Q: What does scalar-relativistic ωB97M-V give for an isolated pair of neutral As and Lu atoms (lowest electronic state found, classical scattering by the repulsive part of the potential, by centre-of-mass energy) (remark: not checked against measurements)?
A: The elastic momentum-transfer cross section Qm at 100 eV is 4.65 Å², the elastic momentum-transfer cross section Qm at 300 eV is 2.97 Å², the elastic momentum-transfer cross section Qm at 1000 eV is 1.67 Å² and the elastic momentum-transfer cross section Qm at 3000 eV is 0.937 Å².

Q: What does scalar-relativistic MP2 give for the Sb–Re pair (neutral atoms, isolated) (lowest electronic state found, classical scattering by the repulsive part of the potential, by centre-of-mass energy) (remark: not checked against measurements)?
A: The elastic momentum-transfer cross section Qm at 100 eV is 5.64 Å².

Q: What does scalar-relativistic LDA give for the O–Ba pair (neutral atoms, isolated) (lowest electronic state found, classical scattering by the repulsive part of the potential, by centre-of-mass energy) (remark: not checked against measurements)?
A: The elastic momentum-transfer cross section Qm at 100 eV is 3.05 Å², the elastic momentum-transfer cross section Qm at 300 eV is 1.91 Å², the elastic momentum-transfer cross section Qm at 1000 eV is 0.930 Å² and the elastic momentum-transfer cross section Qm at 3000 eV is 0.428 Å².

Q: What does scalar-relativistic CCSD(T) give for an isolated pair of neutral Zn and Xe atoms (lowest electronic state found, classical scattering by the repulsive part of the potential, by centre-of-mass energy) (remark: not checked against measurements)?
A: The elastic momentum-transfer cross section Qm at 100 eV is 4.67 Å², the elastic momentum-transfer cross section Qm at 300 eV is 2.92 Å², the elastic momentum-transfer cross section Qm at 1000 eV is 1.64 Å² and the elastic momentum-transfer cross section Qm at 3000 eV is 0.857 Å².

Task: estimate the scalar-relativistic LDA result for the Co–In pair (neutral atoms, isolated) (lowest electronic state found, classical scattering by the repulsive part of the potential, by centre-of-mass energy) (remark: not checked against measurements).
Answer: elastic momentum-transfer cross section Qm at 100 eV 4.27 Å², elastic momentum-transfer cross section Qm at 300 eV 2.69 Å², elastic momentum-transfer cross section Qm at 1000 eV 1.44 Å² and elastic momentum-transfer cross section Qm at 3000 eV 0.779 Å²

Task: estimate the scalar-relativistic Hartree-Fock result for the Ne–Ca pair (neutral atoms, isolated) (lowest electronic state found, classical scattering by the repulsive part of the potential, by centre-of-mass energy) (remark: not checked against measurements).
Answer: elastic momentum-transfer cross section Qm at 100 eV 2.66 Å², elastic momentum-transfer cross section Qm at 300 eV 1.39 Å², elastic momentum-transfer cross section Qm at 1000 eV 0.654 Å² and elastic momentum-transfer cross section Qm at 3000 eV 0.265 Å²

Task: estimate the scalar-relativistic ωB97M-V result for an isolated pair of neutral Ca and Ag atoms (lowest electronic state found, classical scattering by the repulsive part of the potential, by centre-of-mass energy) (remark: not checked against measurements).
Answer: elastic momentum-transfer cross section Qm at 100 eV 4.09 Å², elastic momentum-transfer cross section Qm at 300 eV 2.49 Å², elastic momentum-transfer cross section Qm at 1000 eV 1.36 Å² and elastic momentum-transfer cross section Qm at 3000 eV 0.683 Å²

Task: estimate the scalar-relativistic ωB97M-V result for an isolated pair of neutral Mg and Cu atoms (lowest electronic state found, classical scattering by the repulsive part of the potential, by centre-of-mass energy) (remark: not checked against measurements).
Answer: elastic momentum-transfer cross section Qm at 100 eV 2.82 Å², elastic momentum-transfer cross section Qm at 300 eV 1.68 Å², elastic momentum-transfer cross section Qm at 1000 eV 0.801 Å² and elastic momentum-transfer cross section Qm at 3000 eV 0.367 Å²

Q: What does scalar-relativistic r2SCAN give for the Se–W pair (neutral atoms, isolated) (lowest electronic state found, classical scattering by the repulsive part of the potential, by centre-of-mass energy) (remark: not checked against measurements)?
A: The elastic momentum-transfer cross section Qm at 100 eV is 4.79 Å², the elastic momentum-transfer cross section Qm at 300 eV is 3.07 Å², the elastic momentum-transfer cross section Qm at 1000 eV is 1.73 Å² and the elastic momentum-transfer cross section Qm at 3000 eV is 0.967 Å².

Q: What does scalar-relativistic MP2 give for an isolated pair of neutral Cd and Hg atoms (lowest electronic state found, classical scattering by the repulsive part of the potential, by centre-of-mass energy) (remark: not checked against measurements)?
A: The elastic momentum-transfer cross section Qm at 100 eV is 5.87 Å² and the elastic momentum-transfer cross section Qm at 300 eV is 3.82 Å².

Q: What does scalar-relativistic Hartree-Fock give for the Sn–W pair (neutral atoms, isolated) (lowest electronic state found, classical scattering by the repulsive part of the potential, by centre-of-mass energy) (remark: not checked against measurements)?
A: The elastic momentum-transfer cross section Qm at 100 eV is 5.73 Å², the elastic momentum-transfer cross section Qm at 300 eV is 3.64 Å², the elastic momentum-transfer cross section Qm at 1000 eV is 2.07 Å² and the elastic momentum-transfer cross section Qm at 3000 eV is 1.17 Å².

Q: What does scalar-relativistic MP2 give for the Cl–W pair (neutral atoms, isolated) (lowest electronic state found, classical scattering by the repulsive part of the potential, by centre-of-mass energy) (remark: not checked against measurements)?
A: The elastic momentum-transfer cross section Qm at 100 eV is 4.09 Å², the elastic momentum-transfer cross section Qm at 300 eV is 2.55 Å², the elastic momentum-transfer cross section Qm at 1000 eV is 1.37 Å² and the elastic momentum-transfer cross section Qm at 3000 eV is 0.705 Å².

Q: What does scalar-relativistic LDA give for an isolated pair of neutral Se and Cd atoms (lowest electronic state found, classical scattering by the repulsive part of the potential, by centre-of-mass energy) (remark: not checked against measurements)?
A: The elastic momentum-transfer cross section Qm at 100 eV is 4.52 Å², the elastic momentum-transfer cross section Qm at 300 eV is 2.94 Å², the elastic momentum-transfer cross section Qm at 1000 eV is 1.66 Å² and the elastic momentum-transfer cross section Qm at 3000 eV is 0.867 Å².

Task: estimate the scalar-relativistic r2SCAN result for the O–La pair (neutral atoms, isolated) (lowest electronic state found, classical scattering by the repulsive part of the potential, by centre-of-mass energy) (remark: not checked against measurements; the basis may hold a barely bound electron too tightly).
Answer: elastic momentum-transfer cross section Qm at 3000 eV 0.430 Å²

Task: estimate the scalar-relativistic MP2 result for an isolated pair of neutral Ti and As atoms (lowest electronic state found, classical scattering by the repulsive part of the potential, by centre-of-mass energy) (remark: not checked against measurements; less sure, as one determinant describes the pair poorly).
Answer: elastic momentum-transfer cross section Qm at 100 eV 3.79 Å², elastic momentum-transfer cross section Qm at 300 eV 2.30 Å², elastic momentum-transfer cross section Qm at 1000 eV 1.15 Å² and elastic momentum-transfer cross section Qm at 3000 eV 0.577 Å²

Task: estimate the scalar-relativistic MP2 result for the In–Hf pair (neutral atoms, isolated) (lowest electronic state found, classical scattering by the repulsive part of the potential, by centre-of-mass energy) (remark: not checked against measurements; less sure, as one determinant describes the pair poorly).
Answer: elastic momentum-transfer cross section Qm at 100 eV 5.41 Å²

Task: estimate the scalar-relativistic CCSD(T) result for the F–Ga pair (neutral atoms, isolated) (lowest electronic state found, classical scattering by the repulsive part of the potential, by centre-of-mass energy) (remark: not checked against measurements).
Answer: elastic momentum-transfer cross section Qm at 100 eV 2.50 Å², elastic momentum-transfer cross section Qm at 300 eV 1.46 Å², elastic momentum-transfer cross section Qm at 1000 eV 0.688 Å² and elastic momentum-transfer cross section Qm at 3000 eV 0.314 Å²

Q: What does scalar-relativistic PBE0 give for an isolated pair of neutral Cl and Sr atoms (lowest electronic state found, classical scattering by the repulsive part of the potential, by centre-of-mass energy) (remark: not checked against measurements)?
A: The elastic momentum-transfer cross section Qm at 100 eV is 4.25 Å², the elastic momentum-transfer cross section Qm at 300 eV is 2.47 Å², the elastic momentum-transfer cross section Qm at 1000 eV is 1.18 Å² and the elastic momentum-transfer cross section Qm at 3000 eV is 0.561 Å².

Q: What does scalar-relativistic Hartree-Fock give for an isolated pair of neutral Ar and La atoms (lowest electronic state found, classical scattering by the repulsive part of the potential, by centre-of-mass energy) (remark: not checked against measurements)?
A: The elastic momentum-transfer cross section Qm at 100 eV is 5.16 Å², the elastic momentum-transfer cross section Qm at 300 eV is 2.98 Å², the elastic momentum-transfer cross section Qm at 1000 eV is 1.45 Å² and the elastic momentum-transfer cross section Qm at 3000 eV is 0.706 Å².

Q: What does scalar-relativistic Hartree-Fock give for the Rb–Pb pair (neutral atoms, isolated) (lowest electronic state found, classical scattering by the repulsive part of the potential, by centre-of-mass energy) (remark: not checked against measurements)?
A: The elastic momentum-transfer cross section Qm at 100 eV is 5.86 Å², the elastic momentum-transfer cross section Qm at 300 eV is 3.61 Å², the elastic momentum-transfer cross section Qm at 1000 eV is 2.03 Å² and the elastic momentum-transfer cross section Qm at 3000 eV is 1.10 Å².

Task: estimate the scalar-relativistic Hartree-Fock result for the Xe–Cs pair (neutral atoms, isolated) (lowest electronic state found, classical scattering by the repulsive part of the potential, by centre-of-mass energy) (remark: not checked against measurements).
Answer: elastic momentum-transfer cross section Qm at 100 eV 7.35 Å², elastic momentum-transfer cross section Qm at 300 eV 4.27 Å², elastic momentum-transfer cross section Qm at 1000 eV 2.25 Å² and elastic momentum-transfer cross section Qm at 3000 eV 1.17 Å²

Q: What does scalar-relativistic ωB97M-V give for the Na–Hf pair (neutral atoms, isolated) (lowest electronic state found, classical scattering by the repulsive part of the potential, by centre-of-mass energy) (remark: not checked against measurements)?
A: The elastic momentum-transfer cross section Qm at 100 eV is 3.60 Å², the elastic momentum-transfer cross section Qm at 300 eV is 2.07 Å², the elastic momentum-transfer cross section Qm at 1000 eV is 1.07 Å² and the elastic momentum-transfer cross section Qm at 3000 eV is 0.536 Å².

Task: estimate the scalar-relativistic r2SCAN result for the La–Ir pair (neutral atoms, isolated) (lowest electronic state found, classical scattering by the repulsive part of the potential, by centre-of-mass energy) (remark: not checked against measurements).
Answer: elastic momentum-transfer cross section Qm at 100 eV 5.35 Å², elastic momentum-transfer cross section Qm at 300 eV 3.71 Å², elastic momentum-transfer cross section Qm at 1000 eV 2.23 Å² and elastic momentum-transfer cross section Qm at 3000 eV 1.27 Å²

Task: estimate the scalar-relativistic MP2 result for the Zr–Tl pair (neutral atoms, isolated) (lowest electronic state found, classical scattering by the repulsive part of the potential, by centre-of-mass energy) (remark: not checked against measurements; less sure, as one determinant describes the pair poorly).
Answer: elastic momentum-transfer cross section Qm at 100 eV 5.63 Å²